First-principles data

single-layer GeSe with the SnS-type structure, +4% armchair strain, transverse lattice parameter fixed, optimized from a polar starting geometry by r2SCAN+rVV10 (remark: not checked against measurements) → minimum Ge–Se distance for 5-fold coordinated Ge 2.53 Å, maximum Ge-Se distance for Ge with 5 neighbors 3.61 Å